Calculated properties

## YTiRh2 [P4/mmm]
r²SCAN results
interband part of Im ε(ω) at a photon energy of 3 eV: 16
interband part of Im ε(ω) at a photon energy of 5 eV: 9.8